Simulation summary

- Mn3ClF (P3m1, trigonal): r2SCAN meta-GGA (remark: the magnetic order is undecided) maximum atomic magnetic moment μ_max 4.03 Bohr magnetons, μ_0M_s 0.67 T, magnitude of the spin polarization at the Fermi level 22 %, min(E_non-FM) − E_FM -233 meV per magnetic atom